DD-PBE0 on HSE06 geometries run on elemental silicon (Si), vanadium interstitial, charge +2, spin 3/2, about Td symmetry, nucleus: V with 10 Si at 2.47 to 2.76 Å, part of the defect and with the most spin (remark: not checked against measurements) finished: quadrupole coupling eQVzz/h of ⁵¹V = 0.00 MHz